DFT results

Crystal	Space group	Case	Functional	Remark	¹²¹Sb isotropic hyperfine parameter a [MHz]	Axial component (A∥ − A_iso)/2 of the antimony-121 hyperfine tensor [MHz]
rutile SnO2	P42/mnm, #136	In-for-Sn substitution paired with a Sb-for-Sn substitution (InSn–SbSn), charge +1, spin 1/2, about Cs symmetry, nucleus: Sb with 6 O at 1.96 to 2.01 Å, part of the defect, 5.08 Å from the atom with the most spin	PBEsol on HSE06 geometries	the isotropic part lacks core polarization; in a test radical the isotropic part was over 25% off the all-electron value	-5.02	0.10